Computed values

Crystal	Symmetry	Case	Method	Remark	Result
Nb2N	P-31m	oxygen trapped by the niobium vacancy, vacancy creation plus O insertion beside 5 Nb and 2 N, H2O dissociating to supply O and give off H2, removed Nb at the pure element's chemical potential	RPBE on rescaled r²SCAN geometries	not checked against measurements	E_sol (no ZPE) 1.93 eV; energy of solution corrected for zero-point vibrations using r2SCAN frequencies 1.72 eV
rhombohedral AlLaO3	R-3c	hydrogen interstitial defect complexed with fluorine incorporated on the oxygen sublattice (H(i)–F(O)), charge state 0	r2SCAN	such values missed their lab check, which had only other elements	initial-state ΔBE(La 3d) vs. defect-free crystal (single atom at r = 4.6 Å from defect center) -0.35 eV; initial-state ΔBE(La 3d) vs. defect-free crystal (single atom at r = 4.9 Å from defect center) -0.19 eV
H-terminated Ge(111) (one H per surface Ge atom)	-	etch step (*Ge)GeF3 + HF(g) + H2O(g) → *GeH + GeF4(g) + H2O(g) (HF breaking the last Ge-Ge back bond, with H2O as the proton's relay; once the site has reacted with 2 HF), computational cell spanning 1.25 nm² in the surface plane	HSE06-D3(BJ)//r²SCAN+rVV10	r2SCAN+rVV10 missed its lab check on barriers; a barrierless path may exist; a better way to the gas may need less; a lower path may exist; other bonds change too; the product probably lies well above its usual form	overall energy barrier (largest increase from any state to a subsequent one, including desorption) 2.27 eV
the reaction AlHCl2* → AlCl2* + H* on Co(0001)	-	-	rev-vdW-DF2	this method puts whole depositions too far uphill; a bond is so stretched that an adsorbate may be little more than its pieces	ΔE of reaction with adsorbates at infinite separation -0.56 eV
MoP	P-6m2	interstitial carbon diffusion, direction of maximum diffusivity, which lies in the (001) plane	r²SCAN+rVV10 + harmonic transition-state theory on rescaled r²SCAN geometries and vibrations	not checked against measurements; most of the impurity would be trapped at vacancies, so a measured diffusivity would be lower	log₁₀[D(100 °C)/(m² s⁻¹)] -21.7; log₁₀[D(400 °C)/(m² s⁻¹)] -14.9; log₁₀[D(800 °C)/(m² s⁻¹)] -11.8; apparent activation energy of the diffusion coefficient at 400 °C 1.11 eV; log10 of the diffusion pre-exponential factor D0 (m²/s) at 400 °C -6.6
reaction Rh(CH2CHCH2)(CO)2(g) + 7/2 H2(g) → Rh(s) + 2 CO(g) + 3 CH4(g)	-	-	CCSD(T) with measured sublimation enthalpies	-	ΔH_298K for the reaction -2.61 eV
aqueous cleavage of the Si-O bond of Si(OH)F2-OH by two HF	-	explicit solvation by 3 extra waters, 1 molar etchant in preassociated form, associative channel	LC-ωPBE-D3(BJ)/SMD//B3LYP-D4	this method missed its lab check; in ωB97M-V/SMD it lies below a neighboring minimum, so is no barrier from that side	ΔG(separated reactants → TS2) at 25 °C (H transfer) 8.4 kJ mol⁻¹
defect complex of an aluminum vacancy and an added hydrogen atom near the a-Al2O3/a-InGaZnO4 heterointerface	-	depth in a-Al2O3 = 1.8 Å, relative to interface 1	HSE06	one site in one model; the passivant doesn't stay bonded at the defect; its depth differs with its charge	integrated spin density in charge state 0 0.00 Bohr magnetons; d_min of the H atom (bond to O, q = 0) 1.001 Å; net atomic charge on the H atom from IAO population analysis, charge state 0 0.39 e
amorphous In-Ga oxide (In:Ga = 3:1)	-	Ga atom (neighbours O at 1.93, 1.95, 1.96, 1.99, 2.03 and 2.16 Å; nearest metal Ga at 2.90 Å), defect-free, quenched sample 8	r2SCAN	not checked against measurements; a learned potential made the glass	initial-state Ga 1s core-level shift (CLS) from the mean Ga binding energy in the defect-free film -0.15 eV
GaN with dual cation substitution by Li (16.7%) and Nb (16.7%) in the layered-hexagonal (h-BN-type) phase, layers held planar	-	cell and ions relaxed to zero stress, single Ga32Li8Nb8N48 SQS cell	HSE06 on r²SCAN+rVV10 geometries	not checked against measurements; a structure has almost no gap, so the k-mesh may be too coarse	total energy difference with respect to the wurtzite phase 171.3 meV per formula unit
bare Pd(111) surface	-	Si atom (in SiH; bonded to H, and to 3 Pd of the surface) of reacted SiH2I2 (split into SiH (on Pd), H (on Pd) and 2 × I (on Pd)), adsorption density 0.95 nm⁻²	PBEsol ΔSCF on r²SCAN+rVV10 geometries	not checked against measurements; other products may be lower	EB(Si 2p3/2) + Φ(adsorbate-free surface) − EB(Si 2p3/2, Si bonded to 2 H and 2 I in SiH2I2 gas) -2.99 eV
ZnTe	F-43m	cleavage along the (111) plane, fracture surfaces ending in Zn and Te layers respectively, originally 2.65 Å apart	r2SCAN	-	traction at a rigid opening displacement of 0.15 Å 5.44 GPa; traction at a rigid opening displacement of 0.3 Å 8.28 GPa; traction at a rigid opening displacement of 0.45 Å 9.71 GPa; traction at a rigid opening displacement of 0.6 Å 10.2 GPa; traction at a rigid opening displacement of 0.68 Å 10.1 GPa; traction at a rigid opening displacement of 0.8 Å 10.1 GPa
H-saturated Si(111) (one H per top Si) after 5.2 nm⁻² of exchange, Cl replacing H	-	one impact of a neutral 25 eV Ar atom, normal incidence, aim point 0.1 Å from the highest-lying Si, line–atom distances 0.10 Å (H, 1.5 Å above top) and 0.10 Å (Si, at top), 0 K slab	r2SCAN	not checked against measurements; one trajectory, not a mean	energy of the relaxed post-impact slab and all outgoing species at rest, relative to the initial slab plus the isolated projectile 9.24 eV
the second intermediate in the aqueous cleavage of the Si-Ge bond of Si(GeH3)(OH)2-GeH3 (a cluster model of SiGe) by F⁻	-	4 further explicit waters, etchant at 1 mol/L, associative path; at this point: with the bond broken and a new group on the center	ωB97M-V/SMD//B3LYP-D4	-	IAO charge on the central Si atom 1.60 e; partial charge on the leaving germanium from intrinsic atomic orbital analysis -0.36 e; Wiberg bond index of the newly formed Si–F bond 0.61
substitutional As on the Ti site 1.0 Å below the Si-terminated C49-TiSi2(021) surface	-	cell axes a < c < b, As moves off the lattice site on relaxation	rev-vdW-DF2	this method missed its lab check on pure metals; the real surface would probably be partly covered by its own adatoms; reference state: metastable, as a structure with a displaced host atom lies lower	E_segr from a like site at 4.5 Å depth to this site (negative if exothermic) -1.86 eV
ZrHfO4	Pc	strontium incorporated on the hafnium sublattice complexed with nitrogen incorporated on the oxygen sublattice (Sr(Hf)–N(O)), polar orthorhombic phase, Hf and Zr in alternate (001) planes, charge -1, on the O site with 2 Hf at 2.12 to 2.24 Å and 2 Zr at 2.15 to 2.26 Å, atom: N with 1 O at 1.53 Å, 1 Hf at 2.12 Å, 2 Zr at 2.12 to 2.37 Å and 1 Sr at 2.53 Å, part of the defect	r2SCAN	-	N Bader charge q (ground state) -0.95 e
Ga2O3 (amorphous)	-	Ga atom (bonded to 5 O; 3.16 Å from the defect) at interstitial H (charge -1; as H on metal; nearest metals Ga at 1.6 Å, Ga at 2.8 Å, Ga at 2.9 Å, Ga at 3.0 Å and Ga at 3.2 Å)	r2SCAN	such values missed their lab check; a learned potential made the glass; usually not the lowest form at this charge	⁷¹Ga quadrupole coupling constant (C_Q) -6.3 MHz; asymmetry parameter of the nuclear quadrupole interaction 0.23
4-layer GaS with AbbA BccB CbbC AccA stacking	-	site order: bottom to top, uppercase = anion	rev-vdW-DF2	not checked against measurements; this method probably binds layers somewhat too strongly	binding energy per pair of adjacent layers 15.85 meV/Å²
layer of (001)-oriented m-HfO2 with an amorphous SiO2 underlayer	-	O atom (bonded to 1 Si at 1.59 Å and 1 Hf at 1.99 Å with an angle of 141°; 4.6 Å from the defect's centre; 1.3 Å into the amorphous SiO2 from the interface) at an O vacancy (charge -1; spin moment 1 μB; 0.6 Å into the amorphous SiO2 from the interface) in a stack	PBEsol ΔSCF on HSE06 geometries	atoms' shifts narrowly missed their lab check; one small model of the interface	initial-state contribution to the O 1s core-level shift relative to the same atom without the defect -0.33 eV; final-state relaxation contribution to the O 1s BE shift vs. the same atom with no defect 0.01 eV
exchange reaction PtCl2(CO)2(g) + GeH4(g) → PtHCl(CO)2(g) + GeH3Cl(g)	-	-	transition-state theory with Eckart tunneling on r²SCAN-D4//ωB97X-D3(BJ)	not checked against measurements	log10 of the high-pressure-limit rate constant (cm³ molecule⁻¹ s⁻¹) at 100 °C -27.6; log10 of the high-pressure-limit rate constant (cm³ molecule⁻¹ s⁻¹) at 200 °C -24.6; log10 of the high-pressure-limit rate constant (cm³ molecule⁻¹ s⁻¹) at 300 °C -22.6; log10 of the high-pressure-limit rate constant (cm³ molecule⁻¹ s⁻¹) at 400 °C -21.2
Ga2Se3 monolayer (α-In2Se3 prototype)	-	at -1% biaxial strain, in a form with both metals fourfold, on the polar form's lattice	LDA	not checked against measurements; the gap closes away from the polar form, so it's sensitive to the k-mesh	ΔE relative to the polar phase 103.12 meV per 5-atom cell
Mg-W co-doped Pbcn HfO2 (6.25 cat.% Mg, 6.25 cat.% W)	-	cell and ions relaxed to zero stress, single Hf28Mg2W2O64 SQS cell	PBEsol	not checked against measurements	energy relative to the polar orthorhombic Pca2_1 phase 35.2 meV per formula unit
the reaction Ni(iPr-dad)2* → Ni(CH3CH(CH2)NCHCHNCH(CH3)CH3)(iPr-dad)* + H* on Al-terminated NiAl(100)	-	iPr-dad: 1,4-diisopropyl-1,4-diazabutadiene	harmonic transition-state theory on r²SCAN+rVV10//rev-vdW-DF2	the same calculation in rev-vdW-DF2 missed its lab check on barriers	log₁₀ of the forward rate constant kf (s⁻¹) at 200 °C 1.3; log₁₀ of the forward rate constant kf (s⁻¹) at 300 °C 3.3; log₁₀ of the forward rate constant kf (s⁻¹) at 400 °C 4.8; log10 of the backward rate constant in site⁻¹ s⁻¹ at 300 °C and unit coverages -29.8; reactive sticking coefficient at 300 °C (log10) 0.0
amorphous indium zinc oxide with an atomic In:Zn ratio of 2:1	-	In atom (bonded to 6 O; 2.48 Å from the defect) at interstitial H (charge -1; as a hydroxyl; nearest metals In at 2.5 Å, Zn at 2.5 Å, In at 2.6 Å, In at 2.7 Å and In at 3.0 Å)	HSE06 on r²SCAN geometries	such values missed their lab check, which had only other elements; a learned potential made the glass; it may ionize in a larger cell; metals trap two of the electrons, and in HSE06 such forms are almost never as stable as charge +1	¹¹⁵In NQCC (C_Q) 234 MHz
gaseous B(OH)2	-	name: dihydroxoboron	binary-encounter-Bethe (BEB) theory on G0W0 levels//ωB97X-D3(BJ)	this method missed its lab check	peak electron-impact total ionization cross section (TICS) 5.75 Å²
gas-phase dissociative ionization e⁻ + ZnCpCl → ZnCl + Cp⁺ + 2 e⁻	-	-	CCSD(T)//ωB97X-D3(BJ)	not checked against measurements	0 K thermochemical limit for the reaction 11.63 eV
reaction Ti(HN(CH3)2)(N(CH3)2)(NH2)(Cp)* → Ti(N(CH3)2)(NH2)(Cp)* + HN(CH3)2* on N/Ti-terminated TiN(100)	-	-	harmonic transition-state theory on optB88-vdW//rev-vdW-DF2	the same calculation in rev-vdW-DF2 missed its lab check on barriers	log₁₀ of the forward rate constant kf (s⁻¹) at 200 °C 9.8; log₁₀ of the forward rate constant kf (s⁻¹) at 300 °C 10.4; log₁₀ of the forward rate constant kf (s⁻¹) at 400 °C 10.8; log10 of the backward rate constant in site⁻¹ s⁻¹ at 300 °C and unit coverages -2.5
the reaction Hf(NH2)Br2* → HfBr2* + NH2* on Hf/N-terminated HfN(100)	-	-	rev-vdW-DF2	-	length of the breaking Hf-N bond in the transition state 3.16 Å; imaginary frequency of the transition state (magnitude, rigid slab) 201 cm-1; Q_ads^TS (Bader, net) -0.83 e; ZPE correction to the forward barrier -0.03 eV
quartz (SiO2)	P3221	silicon vacancy complexed with sulfur incorporated on the oxygen sublattice (V(Si)–S(O)), charge -1, spin 1/2, about C1 symmetry, nucleus: O with 1 S at 1.63 Å and 1 Si at 1.65 Å, 1.63 Å from the atom with the most spin	r²SCAN on HSE06 geometries	this charge is never the stable one	quadrupolar coupling constant χ of oxygen-17 -9.86 MHz; spin-up minus spin-down electron count in the atom's Voronoi cell 0.074 electrons
gas-phase protolysis Sc(Me-amd)Cp2 + CH3OH → Sc(Me-amd)(CH3O)Cp + CpH	-	Me-amd: N,N'-dimethylacetamidinate	transition-state theory with Eckart tunneling on r²SCAN-D4//ωB97X-D3(BJ)	the same calculation in ωB97M-V missed its lab check on rates	log10 of the high-pressure-limit rate constant (cm³ molecule⁻¹ s⁻¹) at 100 °C -18.8; log10 of the high-pressure-limit rate constant (cm³ molecule⁻¹ s⁻¹) at 200 °C -18.1; log10 of the high-pressure-limit rate constant (cm³ molecule⁻¹ s⁻¹) at 300 °C -17.5; log10 of the high-pressure-limit rate constant (cm³ molecule⁻¹ s⁻¹) at 400 °C -17.1
hydroxylated monoclinic ZrO2(001), with 7.5 bridging OH per nm²	-	reaction O-H* + TaCl5 → O-TaCl4* + HCl (first ligand exchange), 1.07 nm² cell	r²SCAN+rVV10	-	outward dipole moment change Δμ per cell after the reaction step, relative to the surface before it, excluding any gas-phase product -0.32 e Å
single nickel adatom at an A-type step, with its square microfacet, on Ti(0001)	-	-	RPBE	the same calculation in r2SCAN+rVV10 missed its lab check on barriers	hopping activation energy on the upper side of the step, on the terrace 0.177 eV; hopping activation energy along the base of the step 0.377 eV; Ea for step descent by hopping (initial state at the upper step edge) 1.112 eV; ΔEES for the hopping mechanism, ETS(descent) − ETS(terrace) 0.886 eV; push-out barrier for step descent, from the upper edge 0.548 eV; ESB for descent by exchange (descent transition state relative to terrace transition state) 0.322 eV